Calculated properties

According to r2SCAN+rVV10, monoclinic C$_{14}$H$_{8}$Mn$_{2}$N$_{2}$O$_{10}$ (P2$_{1}$/c, monoclinic) has a compression modulus of 27 GPa.
At the DFT-r2SCAN level, monoclinic NiInTiSe$_{3}$ (P2$_{1}$/m, monoclinic) shows a compression modulus of 37 GPa.
According to r2SCAN+rVV10, monoclinic AgPd$_{2}$Te$_{4}$ (P2/m, monoclinic) has a compression modulus of 65 GPa.
At the r2SCAN+rVV10 level, AuAg4Te5 (I4/m) shows a compression modulus of 64 GPa.
At the r2SCAN+rVV10 level, rock-salt europium selenide shows a compression modulus of 50 GPa. As measured, it has a bulk modulus of 52 GPa (298 K).
At the DFT-r2SCAN level, tetragonal MgCoSi (P4/nmm, tetragonal) shows a compression modulus of 112 GPa.
According to DFT-r2SCAN, monoclinic Sr$_{2}$Pd$_{2}$Al$_{3}$ (C2/m, monoclinic) has a compression modulus of 64 GPa.
According to DFT-r2SCAN, Y3Rh2B2N3 (I4/mmm) has a compression modulus of 194 GPa.
According to DFT-r2SCAN, orthorhombic Sc$_{4}$TeSe$_{3}$ (Pmmm, orthorhombic) has a compression modulus of 80 GPa.
According to r2SCAN+rVV10, C12H12AlCl2N (P21) has a compression modulus of 11 GPa.
At the DFT-r2SCAN level, triclinic CaAuF$_{5}$ (P$\bar{1}$, triclinic) shows a compression modulus of 23 GPa.
At the DFT-r2SCAN level, tetragonal WPd$_{2}$ (I4/mmm, tetragonal) shows a compression modulus of 227 GPa.